First-principles data

crystal; space group; system; method; remark; result
(001)-oriented reidite-type hafnium silicate surface; -; -; r2SCAN; -; VBM depth below vacuum 7.77 eV
MoMn7Sb4; P4mm; -; r2SCAN; the magnetic order is undecided; "site magnetic moment (max.) 4.20 μ_B; magnetic polarization J 0.03 T; absolute spin polarisation at the Fermi level 8 %; FM stabilisation energy against the most favourable competing order -52 meV per magnetic atom"
CdIn2Se4; R-3m; (0001) surface; r²SCAN+rVV10; -; VBM depth below vacuum 5.32 eV
tetragonal CaMnO4; #141; -; r²SCAN+U; -; "modulus of elasticity in shear 28 GPa; Young's modulus 75 GPa"
triclinic Na2BaNiAl20TiO35; #2; -; r2SCAN; -; atomic volume 10.4 Å3/atom
(10-17)-oriented rhombohedral YSi3 surface; #166; -; r²SCAN+rVV10; -; work function φ 4.45 eV
orthorhombic KB3CN2; #38; -; r2SCAN; -; "crystal density 2.03 g/cc; signed distance to the hull of all other phases (positive above) -34 meV atom⁻¹; cohesive energy (E_coh) 6.15 eV/atom"
monoclinic ScHf2Ge4VSe12; #6; -; r²SCAN+rVV10; -; "crystal density 5.61 g/cc; signed distance to the hull of all other phases (positive above) 58 meV atom⁻¹; cohesive energy (E_coh) 4.46 eV/atom; DOS at E_F 0.17 per eV per atom"
In3SbSe3; P3m1; -; r²SCAN+rVV10; -; enthalpy of formation -0.55 eV/atom
monoclinic AgNpO4; #14; -; r2SCAN; -; enthalpy of formation -2.00 eV/atom
triclinic Ag3Al5S9; #1; -; r²SCAN+rVV10; -; "crystal density 3.45 g/cc; signed distance to the hull of all other phases (positive above) 58 meV atom⁻¹; cohesive energy (E_coh) 4.24 eV/atom"
rhombohedral SrTi(BO3)2; #148; -; r²SCAN+rVV10; -; total magnetic moment per atom 0.00 μ_B/atom
(100)-oriented orthorhombic zirconium(IV) nitride surface; -; -; r2SCAN; -; VBM depth below vacuum 5.69 eV
monoclinic Ni4TlPb4Bi8; #6; -; r2SCAN; -; "crystal density 10.00 g/cc; signed distance to the hull of all other phases (positive above) 22 meV atom⁻¹; cohesive energy (E_coh) 2.96 eV/atom; DOS at E_F 0.36 per eV per atom"
CaAl2Se4; P-3m1; -; HSE06; -; "calculated minimum direct band gap 1.71 eV; calculated fundamental gap including spin–orbit effects 1.56 eV"
tetragonal Ag2BeSiTe4; #82; -; r2SCAN; -; enthalpy of formation -0.20 eV/atom
monoclinic Ag2HgSiTeSe3; #8; -; HSE06; -; "calculated minimum direct band gap 0.86 eV; calculated fundamental gap including spin–orbit effects 0.79 eV"
(01-12)-oriented trigonal CeThO4 surface; #164; -; r²SCAN+rVV10; -; E_surf 1.28 J/m2
trigonal Y2SiBr2; #164; -; HSE06; -; calculated energy gap 0.39 eV
(101)-oriented orthorhombic AcHfPS2 surface; #62; -; r²SCAN+rVV10; -; E_surf 0.95 J/m2
tetragonal RaAg2GeSe4; #121; -; HSE06; -; calculated energy gap 0.96 eV
rhombohedral BSe (boron monoselenide); #166; -; HSE06; -; enthalpy of formation -0.23 eV/atom
(11-21)-oriented trigonal Co5Ge surface; #164; -; r2SCAN; -; E_surf 2.17 J/m2
tetragonal YAgSb2; #129; -; r2SCAN; -; atomic volume 24.6 Å3/atom